Crystal & Space group & System & Theory & Remark & Result \\
\hline
HfLa₂CaO₆ & R3, #146 & vanadium atom occupying a Hf lattice site, 1 in every 4 substituted & WC & - & cell spin magnetic moment 1 μB; highest spin moment of any atom 0.891 μB \\
HfTiO4 & Pnc2 & neutral Ti vacancy, 24-atom cell & AM05 & - & cell spin magnetic moment 4 μB; highest spin moment of any atom 0.684 μB \\
Y3BiO6 & R-3 & Ge substituting for Bi (site 2 of 2), 1 in 4 & AK13 & - & cell spin magnetic moment 1 μB; highest spin moment of any atom 0.396 μB \\
ordered Mg₀.₂Cd₀.₄Hg₀.₄Te & Cm, #8 & Sb_Cd defect (site 2 of 2), 1 in every 6 substituted & DFT (r2SCAN) & doubtful: the moment doesn't fit the electron count, so bands are partly filled on this k-mesh & cell spin magnetic moment 0.778 μB; highest spin moment of any atom 0.287 μB \\
Sn₂F₃Cl & P2₁3, #198 & S_Cl defect, 1 in every 4 substituted & DFT (r2SCAN) & - & cell spin magnetic moment 1 μB; highest spin moment of any atom 0.462 μB \\
ordered In₀.₂₅Ga₀.₂₅Al₀.₅N & P4̄2c, #112 & V_Ga[0] defect, 32 atoms/cell & PBEsol+SOC & - & cell spin magnetic moment 0.999 μB; highest spin moment of any atom 0.163 μB; max. abs. orbital moment on a single atom 0.000 μB \\
GeSi2N4 & P21/m & Ga substituting for Si (site 2 of 2), 25% Ga & DD-r2SCANH & doubtful & cell spin magnetic moment 0.300 μB; highest spin moment of any atom 0.205 μB \\
WBa₂O₅ & Pnma, #62 & Rb_Ba defect (site 1 of 2), 1 in every 8 substituted & DFT (r2SCAN) & - & cell spin magnetic moment 1 μB; highest spin moment of any atom 0.233 μB \\